Computed values

| Formula | Symmetry | Case | Functional | Remark | Result |
|---|---|---|---|---|---|
| AsCdHgI | R3m, no. 160 | +1.5% biaxial strain in the (11-20) plane | PBE | - | calculated band gap 0.0 eV |
| HfN<sub>3</sub>TiV | P-3m1, no. 164 | - | r²SCAN | - | density of states within about 0.4 eV of the Fermi level 0.533 states/eV per atom |
| Al<sub>2</sub>LuO<sub>6</sub>Sc | P2<sub>1</sub>/c, no. 14 | - | PBEsol | - | lattice constant a 5.158 Å; lattice constant b 5.173 Å; lattice constant c 9.652 Å; density 5.576 g/cm³; mean distance to the nearest neighbour 1.848 Å; β of the conventional cell 121.2 ° |
| Mg<sub>4</sub>O<sub>7</sub>Zn<sub>3</sub> | R-3m, no. 166 | +1.5% uniaxial strain along [0001] | rigid-ion Morse (force field) | - | volume 9 Å³ per atom |
| Br<sub>2</sub>KPSn | P-6m2, no. 187 | - | r²SCAN | doubtful | density of states within about 0.2 eV of the Fermi level 0.384 states/eV per atom |
| HgSe<sub>2</sub>Te<sub>2</sub>Zn<sub>3</sub> | Pmm2, no. 25 | +0.5% uniaxial strain along [100] | PBEsol | - | lowest optical phonon at the zone centre (negative if imaginary) 23.07 cm⁻¹ |
| tetragonal BaCaZr2O6 | P4/mmm | - | SCAN | doubtful: it includes the strain energy of another functional's geometry | formation energy -3.6 eV per atom |
| AlN<sub>6</sub>Sc<sub>5</sub> | P2/m, no. 10 | -1% uniaxial strain along [001] | PBEsol | - | longest distance from N to its first shell of neighbours 2.246 Å; mean transverse strain 0.183 % |
| MoPdSi | F-43m, no. 216 | - | MACE-MPA-0 (machine-learned potential) | - | volume 16 Å³ per atom |
| O<sub>6</sub>PbSrTi<sub>2</sub> | Pmm2, no. 25 | on the lattice of SrPbZr2O6 | PBE | doubtful | hole mass (harmonic mean over directions) 1.306 m_e |
| BrCsO<sub>3</sub> | R3m, no. 160 | - | PBEsol | - | electron effective mass 0.90 electron masses |
| CoMo<sub>3</sub> | P4/mmm, no. 123 | - | PBEsol | - | formation energy 0.2 eV per atom |